First-principles data

formula & symmetry & theory & other spins edge below the valence band top [eV] & other spins edge above the conduction band bottom [eV] \\
\hline
triclinic YZr₅O₁₂ & P1 & r²SCAN & 0.07 & 3.35 \\
K2Pd3US6 & Fmmm & r²SCAN & 0.89 & 0.32 \\
monoclinic Gd(IO₃)₃ & P2₁/c & r²SCAN & 0.07 & 0.02 \\
tetragonal CrSnIrO₆ & P4₂nm & r2SCAN+U & 0.03 & 2.37 \\
triclinic BaCu₂F₈ & P-1 & r²SCAN & 0.08 & 6.19 \\
monoclinic C₁₆H₁₂CoN₂O₆ & P2₁/c & r2SCAN+rVV10 & 0.65 & 0.24 \\
monoclinic Sr₂CeNpS₆ & P2₁/c & r2SCAN+rVV10 & 0.74 & 0.05 \\
C8H16Mn3N6O16 & P-1 & r2SCAN+U+rVV10 & 0.60 & 0.02 \\
columbite-type NiV₂O₆ & Pbcn & r2SCAN+U & 0.12 & 0.08 \\
triclinic Y₈Cu₇MgO₂₀ & P1 & r2SCAN+U & 0.01 & 0.32 \\
BaSrVS4 & P21/m & r2SCAN+rVV10 & 1.54 & 0.63 \\
trigonal CsGeVCl₆ & P312 & r2SCAN+U+rVV10 & 0.51 & 1.42 \\
monoclinic CsLaVSe₄ & P2₁/m & r2SCAN+rVV10 & 1.18 & 0.66 \\
orthorhombic Eu₃GdV₄O₁₆ & C222 & r²SCAN & 0.28 & 2.60 \\
monoclinic CuMn₅Cl₁₂ & C2/m & r2SCAN+U+rVV10 & 0.53 & 3.08 \\
orthorhombic FeTa₂O₆ & Pbcn & r2SCAN+U & 1.26 & 0.20 \\